ScY3O6 (space group No. 164)
functional: GGA-PBE
average volume per atom: 14.9 Å³ per atom

h-MgO (space group P63/mmc)
functional: r2SCAN meta-GGA
remark: doubtful: it includes the strain energy of another functional's geometry
energy difference ΔE with respect to the R-3m phase: -3.72 meV atom⁻¹

ordered Mg0.5Cd0.5S (space group No. 160), ε_biax = -1% in the (0001) plane
functional: RPBE
minimum optical phonon frequency ω_min at the Γ point (imaginary modes negative): 63.80 1/cm

ordered CsI0.5Br0.5 (space group No. 166)
functional: GGA-PBE
minimum optical phonon frequency ω_min at the Γ point (imaginary modes negative): 40.21 1/cm
mean electronic dielectric constant ε_∞: 2.615